First-principles data

crystal & case & functional & remark & result \\
\hline
gaseous isobutene & C atom (bonded to 2 H and C), isolated, in vacuum & PBEsol ΔSCF on r2SCAN+rVV10 geometries & - & EB(C 1s) (E_vac = 0, calibrated to one experimental line) 289.85 eV; C 1s CLS relative to C coordinated to 4 H in an isolated CH4 molecule -0.99 eV \\
AlN(0001) with 75% NH2 and 25% NH3 on the top-layer Al sites & C atom (in C4HF5; bonded to H and 2 C) of reacted hexafluorobutadiene (split into C4HF5 (with H from the slab, on N) and F (with no bond to the surface)), adsorbed at a surface density of 1.00 × 10¹⁴ per cm² & PBEsol ΔSCF on r2SCAN+rVV10 geometries & its lab check passed, but had no case like this; the slab has an unscreened polarization field; the slab's own field lowers the top's lines by roughly 0.55 eV against the substrate's; other products may be lower & C 1s binding energy (referenced to the vacuum level of the adsorbate-free surface, calibrated to one measured line) 288.84 eV \\
hydroxyl-covered monoclinic HfO2(-111) with OH densities of 2.3 nm⁻² (terminal) and 2.3 nm⁻² (bridging) & C atom (bonded to H, O and 2 C) of intact adsorbed iPrOH, adsorbed at a surface density of 0.76 × 10¹⁴ per cm² & HSE06 ΔSCF on r2SCAN+rVV10 geometries & its lab check passed, but had no case like this & C 1s binding energy (referenced to the vacuum level of the adsorbate-free surface, calibrated to one measured line) 291.75 eV \\
adsorbate-free W (110) facet & C atom (in C8H23N4Zr; bonded to H and N, and to 3 W of the surface) of reacted Zr(NMe2)4 (split into C8H23N4Zr (on W) and H (on W)), adsorbed at a surface density of 0.88 × 10¹⁴ per cm² & PBEsol ΔSCF on r2SCAN+rVV10 geometries & its lab check passed, but had no case like this; other products may be lower & EB(C 1s) (EF = 0, calibrated to one experimental line) 284.52 eV \\
adsorbate-free Mo (110) facet & C atom (bonded to 2 H and 2 C) of intact adsorbed (2,4-dimethylpentadienyl)(ethylcyclopentadienyl)ruthenium, adsorbed at a surface density of 0.89 × 10¹⁴ per cm² & RPBE ΔSCF on r2SCAN+rVV10 geometries & its lab check passed, but had no case like this; partly dissociated, with a bond stretched by over 18%; the hole is probably overscreened in this small cell; a charge-transfer final state, so the main line may lie higher & EB(C 1s) (EF = 0, calibrated to one experimental line) 285.76 eV \\
bare NiSi(010), in the setting Pnma, whose b is the shortest axis & C atom (bonded to 2 O, and to Si of the surface) of intact adsorbed CO2, coverage 0.89 per nm² & RPBE ΔSCF on r2SCAN+rVV10 geometries & its lab check passed, but had no case like this; the thin slab distorts; the surface is metastable, as it has a lower form & EB(C 1s) (EF = 0, calibrated to one experimental line) 286.41 eV \\
dried amorphous SiO2, with strained, exposed Si and 1.4 free OH per nm² & C atom (bonded to H, O and 2 C) of intact adsorbed AlMe2(OiPr), coverage 0.69 per nm² & r2SCAN ΔSCF on r2SCAN+rVV10 geometries & its lab check passed, but had no case like this; one small patch, and a learned potential made the glass; the surface is metastable, as it has a lower form; at best metastable, as a reacted form is lower & C 1s binding energy (referenced to the vacuum level of the adsorbate-free surface, calibrated to one measured line) 292.77 eV \\
Ir(111) with a quarter monolayer of O adsorbed at fcc hollows in a (2×2) pattern & C atom (in C4H12NSi; bonded to 3 H and N; one of 2 alike) of reacted SiMe3(NMe2) (split into C4H12NSi (on Ir and O) and CH3 (on O)), adsorbed at a surface density of 0.98 × 10¹⁴ per cm² & RPBE ΔSCF on r2SCAN+rVV10 geometries & its lab check passed, but had no case like this; other products may be lower & EB(C 1s) (EF = 0, calibrated to one experimental line) 285.25 eV \\
uncovered (111) face of CoSi2 with a terminal silicon–cobalt–silicon trilayer & C atom (bonded to N and 3 C; C-N 1.49 Å, C-C 1.53 Å) of intact adsorbed SiH2(NHtBu)2, adsorbed at a surface density of 0.91 × 10¹⁴ per cm² & RPBE ΔSCF on r2SCAN+rVV10 geometries & its lab check passed, but had no case like this; at best metastable, as a reacted form is lower; the hole is probably overscreened in this small cell & EB(C 1s) (EF = 0, calibrated to one experimental line) 286.31 eV \\
bare GaN(10-10) & C atom (bonded to 2 H, O and C) of intact adsorbed EtOH, coverage 1.01 per nm² & PBEsol ΔSCF on r2SCAN+rVV10 geometries & its lab check passed, but had no case like this; at best metastable, as a reacted form is lower & C 1s binding energy (referenced to the vacuum level of the adsorbate-free surface, calibrated to one measured line) 291.56 eV \\
adsorbate-free Cu (111) facet & C atom (bonded to 3 H and C) of intact adsorbed acetic acid, adsorbed at a surface density of 1.14 × 10¹⁴ per cm² & RPBE ΔSCF on r2SCAN+rVV10 geometries & the hole is probably overscreened in this small cell; a charge-transfer final state, so the main line may lie higher & EB(C 1s) (EF = 0, calibrated to one experimental line) 286.19 eV \\
adsorbate-free Rh (111) facet & C atom (bonded to 3 H and N; one of 6 alike) of intact adsorbed SiH(NMe2)3, adsorbed at a surface density of 1.01 × 10¹⁴ per cm² & PBEsol ΔSCF on r2SCAN+rVV10 geometries & its lab check passed, but had no case like this; partly dissociated, with a bond stretched by over 18%; at best metastable, as a reacted form is lower & EB(C 1s) (EF = 0, calibrated to one experimental line) 284.84 eV \\